compound  space group  case  theory  remark  result
Ga7Te10  R32, rhombohedral  substitutional Cu on the Ga site (CuGa) (site 2 of 3), sublattice concentration 1/14  DFT-LDA  doubtful: it includes the strain energy of another functional's geometry  substitution energy 0.6 eV
YRhAl4Ge2  R-3m  Ni substituting for Rh, 1 in 4  DFT (r2SCAN)  -  lattice constant a 4.090 Å; lattice constant c 31.42 Å; mean distance from the doped site to its 8 nearest neighbours 2.451 Å; change in volume per atom -0.807 %
KBaSb  P63/mmc, hexagonal  -  AM05  doubtful  mean electron mass 0.26 m_e
FeCo3Ni3  R3m  (11-20) surface, 3.7 Å film  DFT (r2SCAN)  -  density of states within about 0.2 eV of the Fermi level 0.839 states/eV per atom; spin polarisation near the Fermi level -69.15 %; largest spin moment on one atom 3.223 μB
Ca2RhIn3  R-3m  neutral In-on-Rh antisite, 24-atom cell  DFT (r2SCAN)  -  mean outward shift of the defect site's first shell of neighbours 0.127 Å; largest shift of a host atom 0.136 Å
Be2HgZnTe4  P3m1, trigonal  -  PET-MAD-S 1.6 (machine-learned potential)  -  elastic constant C44 21.42 GPa; Poisson's ratio (Hill average) 0.281; longitudinal speed of sound in a polycrystal 3.640 km/s; transverse speed of sound in a polycrystal 2.010 km/s; elastic Debye temperature 221.8 K
CrZn6  I4/mmm, tetragonal  substitutional Li on the Zn site (LiZn) (site 1 of 2), sublattice concentration 1/24  DFT (PBEsol)  -  density of states within about 0.4 eV of the Fermi level 0.453 states/eV per atom; spin polarisation near the Fermi level -11.26 %; net spin moment of the cell 1.56 μB; largest spin moment on one atom 2.164 μB
Al2BP2As  P3m1, trigonal  -  DFT (r2SCAN)  -  lattice constant a 3.708 Å; lattice constant c 18.51 Å
Mn2Fe4Ni(11-20) slab  R-3m, rhombohedral  t_film = 3.6 Å  DFT (PBEsol)  doubtful  density of states within about 0.2 eV of the Fermi level 1.227 states/eV per atom; spin polarisation near the Fermi level -24.40 %; largest spin moment on one atom 3.527 μB
PtSeTe  P21/m, monoclinic  substitutional P on the Te site (PTe), P doping level: 25%  optB88-vdW  -  density of states within about 0.4 eV of the Fermi level 0.289 states/eV per atom
ZrNi2Al5(1 0 0) slab  I4/mmm, tetragonal  t_film = 6.0 Å  SG4  -  density of states within about 0.2 eV of the Fermi level 0.444 states/eV per atom
MnNi5P  P4/mmm, tetragonal  neutral vacancy on the Mn sublattice (VMn), 28 atoms per supercell, pure elements as reference  PET-OMat-S (machine-learned potential)  -  defect formation energy 2.3 eV
Ga7AlP6As2  Cmm2, orthorhombic  substitutional Sn on the As site (SnAs), sublattice concentration 1/4  DFT (PBEsol)  -  substitution energy 1.5 eV
Mg4Pd3In  P4/mmm, tetragonal  -  SCAN  -  density of states within about 0.4 eV of the Fermi level 0.331 states/eV per atom
CoNiSn4  R-3m, rhombohedral  -  hybrid DFT (HSE06)  -  density of states within about 0.2 eV of the Fermi level 0.253 states/eV per atom
K2TiWN4  I-4, tetragonal  neutral vacancy on the K sublattice (VK) (site 1 of 2), 40-site supercell  r²SCAN+D3(BJ)-ATM  doubtful: the moment doesn't fit the electron count, so bands are partly filled on this k-mesh  net spin moment of the cell 0.850 μB; largest spin moment on one atom 0.055 μB